{"compound": "organosilica glass (SiCOH) with Si:CH3 = 3:1 (model composition Si30C10O55H30)", "system": "reaction Si-CH3 + H2O → Si-OH + CH4 of one molecule with one Si-CH3 bond, at one 1.83 Å bond picked for a low product, with the attacked Si bonded to 3 O and 1 C, and the leaving C to 3 H and 1 Si at angles of 109°, 112° and 113° to the bond, at the transition state", "method": "r2SCAN+rVV10", "remark": "the glass is a bond-switching model", "partial charge of the attacked silicon from Bader analysis [e]": 3.20, "AIM charge on the departing carbon atom [e]": -0.65, "net Bader charge on the reacting molecule's O [e]": -1.38, "net atomic charge of the transferred H from Bader analysis [e]": 0.48}
{"compound": "Si36N22C28H54 model of a-SiCN:H at 39 at% H", "system": "reaction Si-N + H2S → Si-SH + H-N of one molecule with one Si-N bond, at one 1.71 Å bond picked for a low transition state, with the attacked Si bonded to 4 N, and the leaving N to 1 H and 2 Si at angles of 112° and 127° to the bond, with the molecule beside it, before it reacts", "method": "r2SCAN+rVV10", "remark": "the glass is a bond-switching model", "partial charge of the attacked silicon from Bader analysis [e]": 3.08, "AIM charge on the departing nitrogen atom [e]": -1.99, "net Bader charge on the reacting molecule's S [e]": 0.06, "net atomic charge of the transferred H from Bader analysis [e]": 0.00}
{"compound": "amorphous SiBCN with 8% H (modelled as Si28B24N54C8H10)", "system": "reaction Si-C + H2O → Si-OH + H-C of one molecule with one Si-C bond, at one 1.97 Å bond picked for a low product, with the attacked Si bonded to 3 N and 1 C, and the leaving C to 4 Si at angles of 94°, 115° and 116° to the bond, in the product", "method": "r2SCAN+rVV10", "remark": "the glass is a bond-switching model; other bonds change too; the molecule splits at another bond first", "partial charge of the attacked silicon from Bader analysis [e]": 3.08, "AIM charge on the departing carbon atom [e]": -2.09, "net Bader charge on the reacting molecule's O [e]": -1.50, "net atomic charge of the transferred H from Bader analysis [e]": 0.04}
{"compound": "a-SiC:H (42 at.% H, Si40C44H60)", "system": "reaction Si-Si + HCl → Si-Cl + H-Si of one molecule with one Si-Si bond, at one 2.4 Å bond picked as typical, with the attacked Si bonded to 1 H, 1 C and 2 Si, and the leaving Si to 3 C and 1 Si at angles of 89°, 111° and 119° to the bond, before the molecule comes", "method": "r2SCAN+rVV10", "remark": "the glass is a bond-switching model", "partial charge of the attacked silicon from Bader analysis [e]": 1.09, "AIM charge on the departing silicon atom [e]": 2.21}
{"compound": "organosilicate glass (SiCOH) with two methyl groups to three Si (modelled as Si27C18O45H54)", "system": "reaction Si-O + H2 → Si-H + H-O of one molecule with one Si-O bond, at one 1.63 Å bond picked for a low transition state, with the attacked Si bonded to 3 O and 1 C, and the leaving O to 2 Si at an angle of 134° to the bond, in the product", "method": "r2SCAN+rVV10", "remark": "the glass is a bond-switching model", "partial charge of the attacked silicon from Bader analysis [e]": 3.00, "AIM charge on the departing oxygen atom [e]": -1.47, "partial charge (Bader) on the attacking H of the molecule [e]": -0.67, "net atomic charge of the transferred H from Bader analysis [e]": 0.65}
{"compound": "a-SiN:H ([H] = 20 at.%, cell composition Si44N62H26)", "system": "reaction Si-N + CH3OH → Si-OCH3 + H-N of one molecule with one Si-N bond, at one 1.74 Å bond picked as typical, with the attacked Si bonded to 1 H and 3 N, and the leaving N to 3 Si at angles of 111° and 126° to the bond, before the molecule comes", "method": "r2SCAN+rVV10", "remark": "the glass is a bond-switching model", "partial charge of the attacked silicon from Bader analysis [e]": 3.00, "AIM charge on the departing nitrogen atom [e]": -2.33}
{"compound": "densified non-crystalline SiO2", "system": "reaction Si-O + H2O → Si-OH + H-O of one molecule with one Si-O bond, initial state with the molecule next to one 1.65 Å bond chosen for a low-lying TS, where the attacked Si has 4 O neighbors and the leaving O has 2 Si, at 123° to that bond", "method": "r2SCAN+rVV10", "remark": "the glass is a bond-switching model", "partial charge of the attacked silicon from Bader analysis [e]": 3.28, "AIM charge on the departing oxygen atom [e]": -1.62, "net Bader charge on the reacting molecule's O [e]": -1.41, "net atomic charge of the transferred H from Bader analysis [e]": 0.70}
{"compound": "fluorine-doped silicate glass (SiOF) with 7 at% F (Si36F8O68 supercell)", "system": "reaction Si-O + NH3 → Si-NH2 + H-O of one molecule with one Si-O bond, one 1.62 Å bond taken as typical, in a 141° Si–O–Si linkage with 4 O on the attacked Si and 2 Si on the leaving-group O, once the product has formed", "method": "r2SCAN+rVV10", "remark": "the glass is a bond-switching model", "partial charge of the attacked silicon from Bader analysis [e]": 3.22, "AIM charge on the departing oxygen atom [e]": -1.49, "net Bader charge on the reacting molecule's N [e]": -1.62, "net atomic charge of the transferred H from Bader analysis [e]": 0.64}
{"compound": "amorphous SiOCN with 11% H (modelled as Si40O40N18C10H14)", "system": "reaction Si-N + H2O → Si-OH + H-N of one molecule with one Si-N bond, at one 1.75 Å bond picked for a low product, with the attacked Si bonded to 2 O and 2 N, and the leaving N to 3 Si at angles of 125° and 126° to the bond, at the transition state", "method": "r2SCAN+rVV10", "remark": "the glass is a bond-switching model", "partial charge of the attacked silicon from Bader analysis [e]": 3.18, "AIM charge on the departing nitrogen atom [e]": -2.14, "net Bader charge on the reacting molecule's O [e]": -1.34, "net atomic charge of the transferred H from Bader analysis [e]": 0.54}
{"compound": "amorphous SiO2 with one OH group to six Si (modelled as Si36O75H6)", "system": "reaction Si-OH + HCl → Si-Cl + H2O of one molecule with one Si-OH bond, at one 1.62 Å bond picked as typical, with the attacked Si bonded to 4 O, and the leaving O to 1 H and 1 Si at an angle of 115° to the bond, with the molecule beside it, before it reacts", "method": "r2SCAN+rVV10", "remark": "the glass is a bond-switching model", "partial charge of the attacked silicon from Bader analysis [e]": 3.27, "AIM charge on the departing oxygen atom [e]": -1.46, "net Bader charge on the reacting molecule's Cl [e]": -0.42, "net atomic charge of the transferred H from Bader analysis [e]": 0.40}
{"compound": "organosilicate glass (SiCOH) with CH2 as a quarter of its bridges (modelled as Si32C16O48H32)", "system": "reaction Si-O + NH3 → Si-NH2 + H-O of one molecule with one Si-O bond, at one 1.64 Å bond picked as typical, with the attacked Si bonded to 2 O and 2 C, and the leaving O to 2 Si at an angle of 131° to the bond, in the product", "method": "r2SCAN+rVV10", "remark": "the glass is a bond-switching model; other bonds change too", "partial charge of the attacked silicon from Bader analysis [e]": 2.98, "AIM charge on the departing oxygen atom [e]": -1.42, "net Bader charge on the reacting molecule's N [e]": -1.65, "net atomic charge of the transferred H from Bader analysis [e]": 0.62}
{"compound": "a-SiOC (9 at.% C, H-free, Si42C10O64 supercell)", "system": "reaction Si-O + HF → Si-F + H-O of one molecule with one Si-O bond, prior to gas exposure, at one typical 1.61 Å bond between the Si to be attacked (bound to 4 O) and the leaving O (bound to 2 Si, bond angle 122°)", "method": "r2SCAN+rVV10", "remark": "the glass is a bond-switching model", "partial charge of the attacked silicon from Bader analysis [e]": 3.24, "AIM charge on the departing oxygen atom [e]": -1.62}
{"compound": "amorphous Si2N2O", "system": "reaction Si-O + H2 → Si-H + H-O of one molecule with one Si-O bond, at one 1.64 Å bond picked as typical, with the attacked Si bonded to 1 O and 3 N, and the leaving O to 2 Si at an angle of 157° to the bond, before the molecule comes", "method": "r2SCAN+rVV10", "remark": "a learned potential made the glass", "partial charge of the attacked silicon from Bader analysis [e]": 3.13, "AIM charge on the departing oxygen atom [e]": -1.64}
{"compound": "methyl-terminated OSG (SiCOH) with Me/Si = 1.0 (Si22C22O33H66 cell)", "system": "reaction Si-CH3 + H2 → Si-H + CH4 of one molecule with one Si-CH3 bond, TS geometry, one site chosen for a low TS energy (before reaction: bond length 1.86 Å, Si under attack bound to 2 O and 2 C, departing C bound to 3 H and 1 Si at 110°, 111° and 112° from the bond)", "method": "r2SCAN+rVV10", "remark": "the glass is a bond-switching model; other bonds change too", "partial charge of the attacked silicon from Bader analysis [e]": 3.06, "AIM charge on the departing carbon atom [e]": -0.50, "partial charge (Bader) on the attacking H of the molecule [e]": -0.52, "net atomic charge of the transferred H from Bader analysis [e]": 0.10}
{"compound": "SiN:H (Si-rich, amorphous, H content 13 at.%, model Si52N56H16)", "system": "reaction Si-N + H2 → Si-H + H-N of one molecule with one Si-N bond, at one 1.79 Å bond picked as typical, with the attacked Si bonded to 1 H, 2 N and 1 Si, and the leaving N to 3 Si at angles of 108° and 115° to the bond, before the molecule comes", "method": "r2SCAN+rVV10", "remark": "the glass is a bond-switching model", "partial charge of the attacked silicon from Bader analysis [e]": 2.06, "AIM charge on the departing nitrogen atom [e]": -2.29}
{"compound": "vitreous HfSiO4", "system": "reaction Si-O + H2 → Si-H + H-O of one molecule with one Si-O bond, at one 1.62 Å bond picked for a low transition state, with the attacked Si bonded to 4 O, and the leaving O to 1 Si and 2 Hf at angles of 98° and 155° to the bond, with the molecule beside it, before it reacts", "method": "r2SCAN+rVV10", "remark": "a learned potential made the glass", "partial charge of the attacked silicon from Bader analysis [e]": 3.22, "AIM charge on the departing oxygen atom [e]": -1.50, "partial charge (Bader) on the attacking H of the molecule [e]": -0.06, "net atomic charge of the transferred H from Bader analysis [e]": 0.05}
{"compound": "vitreous Y2Si2O7", "system": "reaction Si-O + H2O → Si-OH + H-O of one molecule with one Si-O bond, at one 1.66 Å bond picked as typical, with the attacked Si bonded to 4 O, and the leaving O to 1 Si and 2 Y at angles of 99° and 126° to the bond, before the molecule comes", "method": "r2SCAN+rVV10", "remark": "a learned potential made the glass", "partial charge of the attacked silicon from Bader analysis [e]": 3.21, "AIM charge on the departing oxygen atom [e]": -1.55}
{"compound": "a-SiO_x with x = 1.75 (simulation cell: Si40O70)", "system": "reaction Si-Si + H2O → Si-OH + H-Si of one molecule with one Si-Si bond, at one 2.35 Å bond picked for a low product and as typical, with the attacked Si bonded to 3 O and 1 Si, and the leaving Si to 3 O and 1 Si at angles of 102°, 103° and 132° to the bond, at the transition state", "method": "r2SCAN+rVV10", "remark": "the glass is a bond-switching model; other bonds change too", "partial charge of the attacked silicon from Bader analysis [e]": 3.08, "AIM charge on the departing silicon atom [e]": 2.70, "net Bader charge on the reacting molecule's O [e]": -1.29, "net atomic charge of the transferred H from Bader analysis [e]": -0.25}
{"compound": "hydrogenated amorphous silicon, with 10% H (modelled as H12Si108)", "system": "reaction Si-Si + NH3 → Si-NH2 + H-Si of one molecule with one Si-Si bond, at one 2.37 Å bond picked as typical, with the attacked Si bonded to 4 Si, and the leaving Si to 4 Si at angles of 90°, 96° and 116° to the bond, in the product", "method": "r2SCAN+rVV10", "remark": "a learned potential made the glass; other bonds change too", "partial charge of the attacked silicon from Bader analysis [e]": 0.58, "AIM charge on the departing silicon atom [e]": 1.30, "net Bader charge on the reacting molecule's N [e]": -1.67, "net atomic charge of the transferred H from Bader analysis [e]": -0.64}
{"compound": "vitreous Si4O5N2", "system": "reaction Si-N + H2O → Si-OH + H-N of one molecule with one Si-N bond, at one 1.84 Å bond picked for a low transition state and for a low product, with the attacked Si bonded to 3 O and 1 N, and the leaving N to 3 Si at angles of 110° and 142° to the bond, in the product", "method": "r2SCAN+rVV10", "remark": "a learned potential made the glass", "partial charge of the attacked silicon from Bader analysis [e]": 3.25, "AIM charge on the departing nitrogen atom [e]": -2.06, "net Bader charge on the reacting molecule's O [e]": -1.48, "net atomic charge of the transferred H from Bader analysis [e]": 0.52}